DFT results

GGA-PBE run on SrGeMoO6 in No. 149 finished: CBM effective mass = 0.81 m_e
GGA-PBEsol run on InNbC2 in No. 186, ε_biax = -1.2% in the (11-20) plane (remark: doubtful) finished: CBM effective mass = 0.73 m_e
GLLB-SC run on ordered Hf0.5Ti0.5O2 in No. 115, at 9 gigapascals (remark: doubtful) finished: CBM effective mass = 1.50 m_e
GGA-PBEsol run on Sc2GaAlO6 in No. 8, uniaxial [100] strain of -0.5% finished: CBM effective mass = 0.50 m_e
rev-vdW-DF2 run on B6N5P in No. 155 finished: CBM effective mass = 0.74 m_e
PW91 run on tantala (Ta2O5) in No. 65, uniaxial [100] strain of +1.5% (remark: doubtful) finished: CBM effective mass = 0.40 m_e
r²SCAN run on GaB2PAs2 in No. 156 finished: CBM effective mass = 0.32 m_e
r²SCAN run on rutile TiO2 in P42/mnm, +1.5% biaxial strain in the (001) plane, other dimensions held (remark: doubtful) finished: CBM effective mass = 0.89 m_e [experiment: unstrained TiO2 (anatase, I41/amd): electron mass = 1 m_e (approximate)]
rev-vdW-DF2 run on In2PI in No. 187 finished: CBM effective mass = 0.73 m_e
GGA-PBEsol run on RbLiTa2O6 in No. 225 finished: CBM effective mass = 0.39 m_e
PBE+D3(BJ) run on CuAsCl4 in No. 12 finished: CBM effective mass = 0.70 m_e
mBJ run on Pb2TiZrO6 in No. 123 (remark: doubtful) finished: CBM effective mass = 1.01 m_e